Within r2SCAN+rVV10//rev-vdW-DF2, the dissociation of SiCl₂* into SiCl* and Cl* on Si-terminated hexagonal MoSi₂(10-11) (remark: not checked against measurements) is found to have a reaction energy at infinite separation of the adsorbed species of -0.57 eV.
Within rev-vdW-DF2, the reaction CH2CHCH* → CHCHCH* + H* on Al/Ir-terminated IrAl(110) (remark: not checked against measurements) is found to have a reaction energy at infinite separation of the adsorbed species of -0.42 eV.
Within r2SCAN+rVV10, the etch step *MoOCl + *Cl → MoOCl2(g) (the Mo is an adatom, and takes Cl from the terrace) on Mo(110) bearing 5.4 terrace Cl per nm² (1.12 nm² cell) (remark: not checked against measurements) is found to have an energy change of the surface reaction up to the adsorbed products, without desorption of 0.23 eV.
the elementary step Ru(CH₂CHCHCH)* + * → Ru* + CH₂CHCHCH* on Ru(10-15) was studied in rev-vdW-DF2 (remark: this method puts whole depositions too far uphill), where its reaction energy at infinite separation of the adsorbed species equals 0.41 eV.
The reaction BH3(g) → BH2* + H* (dissociative adsorption) at the two atoms of one dimer (bare Si and bare Si) on otherwise Br-covered Si(001)-2×1 (2.36 nm² cell) was studied in r2SCAN+rVV10 (remark: not checked against measurements), where its reaction energy relative to the separated reactants equals -2.32 eV.
The reaction BCl3 → BCl2* + Cl* on dried amorphous SiO2, with strained, exposed Si and 1.4 free OH per nm² (1.45 nm² cell) was studied in ωB97M-V//r2SCAN+rVV10 (remark: not checked against measurements; one patch of a glass that a learned potential made; the slab has a lower form), where its E(adsorbed products) − E(separated reactants) equals -2.02 eV.
*CH₂CH + *O → *C₂H₂ + *OH on Co(0001) was studied in RPBE//rev-vdW-DF2 (remark: not checked against measurements), where its reaction energy at infinite separation of the adsorbed species equals -0.39 eV.
The reaction Ru(dmbd)(CO)3 → C9H9O3Ru* + H* (dissociative adsorption; dmbd = 2,3-dimethylbutadiene) on Pt(111), with a quarter layer of O in fcc hollows (2×2) (1.07 nm² cell) was studied in RPBE//r2SCAN+rVV10 (remark: not checked against measurements; its electronic state is in doubt), where its reaction energy relative to the separated reactants equals 2.30 eV and its energy change from the separated reactants to the product, at the best site located equals 1.42 eV.